Relaxed structures from a DFT study of Ru(EtCp)(dmpd) adsorbed on Ru(10-15) precovered with 5.9 O per nm²

They can include metastable forms and reference structures, such as a clean host or a free molecule. Learned potentials proposed many of the starting structures, and made any amorphous part.

A slab (C14H20O10Ru101), relaxed in rev-vdW-DF2 with the first 50 atoms held:
145
Lattice="14.2115 0 0 -6.4626 11.9131 0 0 0 27.5" pbc="T T F"
Ru 7.378 0.919 6
Ru 6.086 3.301 6
Ru 4.793 5.684 6
Ru 3.501 8.067 6
Ru 2.208 10.449 6
Ru 0.273 0.148 6.134
Ru -1.02 2.53 6.134
Ru -2.312 4.913 6.134
Ru -3.605 7.296 6.134
Ru -4.897 9.678 6.134
Ru 4.793 1.058 6.803
Ru 3.501 3.441 6.803
Ru 2.208 5.824 6.803
Ru 0.916 8.206 6.803
Ru -0.377 10.589 6.803
Ru 11.899 0.287 6.937
Ru 10.607 2.67 6.937
Ru 9.314 5.053 6.937
Ru 8.022 7.435 6.937
Ru 6.729 9.818 6.937
Ru 2.208 1.198 7.607
Ru 0.916 3.581 7.607
Ru -0.377 5.963 7.607
Ru -1.669 8.346 7.607
Ru -2.962 10.729 7.607
Ru 9.314 0.427 7.741
Ru 8.022 2.81 7.741
Ru 6.729 5.192 7.741
Ru 5.437 7.575 7.741
Ru 4.144 9.957 7.741
Ru -0.377 1.338 8.41
Ru -1.669 3.72 8.41
Ru -2.962 6.103 8.41
Ru -4.254 8.485 8.41
Ru -5.547 10.868 8.41
Ru 6.729 0.567 8.544
Ru 5.437 2.949 8.544
Ru 4.144 5.332 8.544
Ru 2.852 7.714 8.544
Ru 1.559 10.097 8.544
Ru 11.25 1.477 9.214
Ru 9.957 3.86 9.214
Ru 8.665 6.242 9.214
Ru 7.372 8.625 9.214
Ru 6.08 11.008 9.214
Ru 4.144 0.706 9.348
Ru 2.852 3.089 9.348
Ru 1.559 5.471 9.348
Ru 0.267 7.854 9.348
Ru -1.026 10.237 9.348
Ru 8.669 1.614 10.009
Ru 7.371 3.997 10.016
Ru 6.081 6.366 9.991
Ru 4.775 8.775 10.016
Ru 3.51 11.155 10.035
Ru 1.565 0.829 10.114
Ru 0.269 3.239 10.131
Ru -1.011 5.597 10.124
Ru -2.334 7.992 10.108
Ru -3.604 10.379 10.161
Ru 6.082 1.762 10.765
Ru 4.765 4.103 10.83
Ru 3.484 6.531 10.786
Ru 2.18 8.89 10.788
Ru 0.886 11.294 10.814
Ru 11.878 3.367 10.913
Ru 10.623 5.736 10.948
Ru 9.312 8.131 10.93
Ru 7.985 10.511 10.913
Ru 13.174 0.963 10.96
Ru 3.47 1.875 11.638
Ru 2.166 4.271 11.621
Ru -0.384 9.064 11.64
Ru 9.335 3.558 11.681
Ru 8.006 5.858 11.688
Ru 0.914 6.64 11.661
Ru -1.688 11.47 11.688
Ru 10.606 1.187 11.825
Ru 6.677 8.221 11.773
Ru 5.478 10.661 11.822
Ru 0.963 2.015 12.298
Ru -1.693 6.763 12.345
Ru -0.382 4.412 12.378
Ru -4.353 11.505 12.43
Ru 8.099 1.22 12.538
Ru 6.741 3.75 12.51
Ru 5.464 6.035 12.457
Ru -3.101 9.237 12.464
Ru 2.935 10.862 12.587
Ru 4.137 8.437 12.651
Ru 9.888 6.904 13.131
Ru 8.661 9.31 13.107
Ru 12.631 2.099 13.212
Ru 11.271 4.61 13.22
Ru 5.53 1.428 13.274
Ru 2.824 6.274 13.298
O -1.468 8.476 13.286
Ru 1.664 8.53 13.308
Ru 0.292 11 13.318
Ru 7.43 11.803 13.254
Ru 4.113 3.833 13.356
O 9.724 0.694 13.589
O 5.789 7.687 13.563
O 4.555 10.172 13.569
O 7.224 2.435 13.907
O -1.263 3.884 14.073
O 0.78 9.64 14.546
O 13.019 0.886 14.636
O 4.572 2.438 14.562
O 3.173 5.025 14.6
H 7.801 5.223 14.827
Ru -4.765 10.653 15.017
H 3.072 1.372 15.089
C 8.751 7.195 15.08
C 8.237 8.589 15.054
H -1.363 11.312 15.081
H 9.416 4.255 15.162
H 7.149 8.673 15.166
C 10.478 4.479 15.253
H 6.719 6.518 15.34
C 10.163 7.029 15.276
C 10.931 5.817 15.443
C 7.738 6.128 15.446
H -3.483 7.95 15.479
H -1.415 6.924 15.599
C 2.638 0.6 15.716
H 11.071 3.693 15.73
H 0.492 1.255 15.94
H -1.259 5.176 15.944
H 8.711 9.155 15.931
C -1.912 6.049 16.045
C -1.646 11.115 16.138
C 1.289 0.561 16.19
H -1.447 10.045 16.311
C -3.099 11.406 16.286
H 7.893 5.827 16.497
H 5.531 1.142 16.83
H 0.281 11.751 16.906
C -5.31 11.33 17.029
C 5.681 0.076 17.055
H -2.049 6.262 17.121
C -4.027 10.674 17.093
H 7.984 11.009 17.517
H -3.791 9.772 17.656
H -1.03 11.819 18.114

A slab (C14H20O10Ru101), relaxed in rev-vdW-DF2 with the first 50 atoms held:
145
Lattice="14.2115 0 0 -6.4626 11.9131 0 0 0 27.5" pbc="T T F"
Ru 7.378 0.919 6
Ru 6.086 3.301 6
Ru 4.793 5.684 6
Ru 3.501 8.067 6
Ru 2.208 10.449 6
Ru 0.273 0.148 6.134
Ru -1.02 2.53 6.134
Ru -2.312 4.913 6.134
Ru -3.605 7.296 6.134
Ru -4.897 9.678 6.134
Ru 4.793 1.058 6.803
Ru 3.501 3.441 6.803
Ru 2.208 5.824 6.803
Ru 0.916 8.206 6.803
Ru -0.377 10.589 6.803
Ru 11.899 0.287 6.937
Ru 10.607 2.67 6.937
Ru 9.314 5.053 6.937
Ru 8.022 7.435 6.937
Ru 6.729 9.818 6.937
Ru 2.208 1.198 7.607
Ru 0.916 3.581 7.607
Ru -0.377 5.963 7.607
Ru -1.669 8.346 7.607
Ru -2.962 10.729 7.607
Ru 9.314 0.427 7.741
Ru 8.022 2.81 7.741
Ru 6.729 5.192 7.741
Ru 5.437 7.575 7.741
Ru 4.144 9.957 7.741
Ru -0.377 1.338 8.41
Ru -1.669 3.72 8.41
Ru -2.962 6.103 8.41
Ru -4.254 8.485 8.41
Ru -5.547 10.868 8.41
Ru 6.729 0.567 8.544
Ru 5.437 2.949 8.544
Ru 4.144 5.332 8.544
Ru 2.852 7.714 8.544
Ru 1.559 10.097 8.544
Ru 11.25 1.477 9.214
Ru 9.957 3.86 9.214
Ru 8.665 6.242 9.214
Ru 7.372 8.625 9.214
Ru 6.08 11.008 9.214
Ru 4.144 0.706 9.348
Ru 2.852 3.089 9.348
Ru 1.559 5.471 9.348
Ru 0.267 7.854 9.348
Ru -1.026 10.237 9.348
Ru 8.668 1.621 10
Ru 7.377 3.987 9.998
Ru 6.084 6.373 9.984
Ru 4.774 8.776 10.014
Ru 3.506 11.154 10.042
Ru 1.561 0.835 10.099
Ru 0.264 3.234 10.136
Ru -1.01 5.6 10.127
Ru -2.339 7.986 10.106
Ru -3.605 10.374 10.144
Ru 6.091 1.77 10.78
Ru 4.773 4.123 10.776
Ru 3.471 6.526 10.787
Ru 2.18 8.893 10.795
Ru 0.896 11.284 10.805
Ru 11.856 3.36 10.921
Ru 9.309 8.126 10.932
Ru 7.986 10.514 10.899
Ru 13.17 0.962 10.963
Ru 10.61 5.727 10.951
Ru 3.475 1.869 11.643
Ru 2.135 4.276 11.603
Ru -0.394 9.038 11.643
Ru -1.69 11.448 11.632
Ru 9.289 3.539 11.71
Ru 7.999 5.851 11.688
Ru 0.927 6.638 11.674
Ru 10.594 1.189 11.801
Ru 6.685 8.222 11.77
Ru 5.488 10.66 11.829
Ru 0.961 2.022 12.294
Ru -1.707 6.753 12.348
Ru -0.41 4.402 12.38
Ru 5.446 6.095 12.421
Ru -4.336 11.513 12.372
Ru 6.654 3.759 12.531
Ru -3.104 9.235 12.458
Ru 2.981 10.818 12.602
Ru 8.098 1.187 12.658
Ru 4.137 8.42 12.667
Ru 9.887 6.913 13.135
Ru 8.669 9.332 13.101
Ru 12.643 2.103 13.221
Ru 11.245 4.605 13.23
Ru 5.629 1.534 13.308
Ru 4.195 3.707 13.271
Ru 2.848 6.214 13.302
O -1.482 8.464 13.288
Ru 1.644 8.539 13.309
Ru 0.25 11.042 13.303
Ru 7.462 11.815 13.257
O 9.789 0.673 13.563
O 5.806 7.69 13.57
O 4.583 10.153 13.582
O -1.287 3.899 14.089
O 5.854 3.276 14.343
O 7.119 0.758 14.4
O 3.196 4.874 14.51
O 0.709 9.57 14.519
O 13.194 0.953 14.664
H 4.281 0.441 14.847
H 7.763 5.367 14.847
Ru -4.59 10.727 14.92
H 1.899 1.751 15.012
C 8.783 7.302 15.117
C 8.312 8.709 15.09
H 9.374 4.33 15.174
C 10.441 4.524 15.268
C 10.192 7.085 15.272
H 7.235 8.833 15.261
C 10.927 5.852 15.446
H 6.737 6.682 15.414
H -3.419 7.988 15.449
C 3.45 0.189 15.508
C 7.746 6.26 15.486
C 2.187 0.866 15.576
H -1.377 6.891 15.569
H 11.013 3.727 15.753
H -1.448 9.703 15.809
H 8.855 9.295 15.919
H -1.291 5.152 15.975
C -1.91 6.052 16.044
H 7.919 5.932 16.526
C -2.991 11.031 16.465
C 1.39 0.193 16.563
H 0.366 0.447 16.827
C -1.829 10.132 16.751
H -0.305 11.696 16.813
H -2.04 6.311 17.11
C -4.267 11.055 17.112
H -2.169 9.289 17.376
C -0.687 10.886 17.451
H 0.148 10.201 17.652
H -4.592 10.341 17.869
H -1.021 11.323 18.403

A slab (O10Ru100), relaxed in rev-vdW-DF2 with the first 50 atoms held:
110
Lattice="14.2115 0 0 -6.4626 11.9131 0 0 0 27.5" pbc="T T F"
Ru 7.378 0.919 6
Ru 6.086 3.301 6
Ru 4.793 5.684 6
Ru 3.501 8.067 6
Ru 2.208 10.449 6
Ru 0.273 0.148 6.134
Ru -1.02 2.53 6.134
Ru -2.312 4.913 6.134
Ru -3.605 7.296 6.134
Ru -4.897 9.678 6.134
Ru 4.793 1.058 6.803
Ru 3.501 3.441 6.803
Ru 2.208 5.824 6.803
Ru 0.916 8.206 6.803
Ru -0.377 10.589 6.803
Ru 11.899 0.287 6.937
Ru 10.607 2.67 6.937
Ru 9.314 5.053 6.937
Ru 8.022 7.435 6.937
Ru 6.729 9.818 6.937
Ru 2.208 1.198 7.607
Ru 0.916 3.581 7.607
Ru -0.377 5.963 7.607
Ru -1.669 8.346 7.607
Ru -2.962 10.729 7.607
Ru 9.314 0.427 7.741
Ru 8.022 2.81 7.741
Ru 6.729 5.192 7.741
Ru 5.437 7.575 7.741
Ru 4.144 9.957 7.741
Ru -0.377 1.338 8.41
Ru -1.669 3.72 8.41
Ru -2.962 6.103 8.41
Ru -4.254 8.485 8.41
Ru -5.547 10.868 8.41
Ru 6.729 0.567 8.544
Ru 5.437 2.949 8.544
Ru 4.144 5.332 8.544
Ru 2.852 7.714 8.544
Ru 1.559 10.097 8.544
Ru 11.25 1.477 9.214
Ru 9.957 3.86 9.214
Ru 8.665 6.242 9.214
Ru 7.372 8.625 9.214
Ru 6.08 11.008 9.214
Ru 4.144 0.706 9.348
Ru 2.852 3.089 9.348
Ru 1.559 5.471 9.348
Ru 0.267 7.854 9.348
Ru -1.026 10.237 9.348
Ru 8.668 1.623 10.001
Ru 7.374 3.99 9.998
Ru 6.088 6.373 9.997
Ru 4.78 8.769 10.02
Ru 3.502 11.153 10.039
Ru 1.562 0.835 10.107
Ru 0.261 3.235 10.132
Ru -1.007 5.605 10.14
Ru -2.337 7.987 10.099
Ru -3.608 10.38 10.138
Ru 6.089 1.768 10.786
Ru 4.778 4.125 10.779
Ru 3.478 6.525 10.791
Ru 2.183 8.889 10.794
Ru 0.895 11.281 10.807
Ru 11.861 3.346 10.91
Ru 10.589 5.737 10.922
Ru 9.283 8.131 10.938
Ru 7.992 10.5 10.911
Ru 13.168 0.972 10.958
Ru 3.47 1.873 11.644
Ru 2.129 4.277 11.599
Ru -0.384 9.035 11.624
Ru -1.691 11.442 11.632
Ru 9.266 3.524 11.728
Ru 7.999 5.839 11.74
Ru 0.933 6.644 11.673
Ru 10.592 1.186 11.803
Ru 6.713 8.231 11.789
Ru 5.468 10.65 11.81
Ru 0.961 2.02 12.292
Ru -4.322 11.552 12.343
Ru -0.416 4.407 12.388
Ru 5.465 6.104 12.44
Ru -1.732 6.736 12.366
Ru -3.125 9.21 12.414
Ru 6.658 3.751 12.546
Ru 2.976 10.812 12.598
Ru 8.09 1.183 12.659
Ru 4.157 8.416 12.676
Ru 11.21 4.601 13.12
Ru 9.89 6.869 13.088
Ru 8.706 9.364 13.095
Ru 12.647 2.137 13.247
O -1.506 8.478 13.241
Ru 7.435 11.803 13.196
Ru 5.608 1.516 13.319
Ru 4.19 3.7 13.277
Ru 2.852 6.215 13.299
Ru 1.645 8.541 13.307
Ru 0.234 11.038 13.312
O 9.784 0.663 13.557
O 5.841 7.696 13.58
O 4.577 10.152 13.577
O -1.41 3.978 14.086
O 5.841 3.263 14.335
O 7.112 0.755 14.388
O 3.189 4.871 14.494
O 0.698 9.562 14.499
O 13.157 0.868 14.609
